Task: estimate the r²SCAN result for defect-free fcc Cu (pulled normal to (321) at 0 K with the lateral lattice held and no shear, in its smallest cell, which allows no slip, tension positive).
Answer: tensile stress at 18% strain 21.2 GPa, tensile stress at 21% strain 21.8 GPa, tensile stress at 24% strain 22.2 GPa, tensile stress at 27% strain 22.4 GPa, tensile stress at 27.75% strain 22.4 GPa and tensile stress at 28.5% strain 22.3 GPa